Simulation summary

At the DFT-r2SCAN level, Ca2InRuO6 in P2_1/c shows a nearest neighbours (Ru–O) of 1.95 Å, a nearest neighbours (In–O) of 2.15 Å and a nearest neighbours (Ca–O) of 2.31 Å.

According to DFT-r2SCAN, Sr2Mg3Zn in R-3m has a nearest neighbours (Mg–Mg) of 3.13 Å, a nearest neighbours (Mg–Zn) of 3.13 Å and a nearest neighbours (Sr–Mg) of 3.65 Å.

At the r2SCAN+rVV10 level, GeS2 in Ibam shows a nearest neighbours (Ge–S) of 2.23 Å.

According to DFT-r2SCAN, Bi2Cu2PuO4S2 in I4/mmm has a nearest neighbours (Bi–O) of 2.29 Å, a nearest neighbours (Pu–O) of 2.37 Å and a nearest neighbours (Cu–S) of 2.38 Å.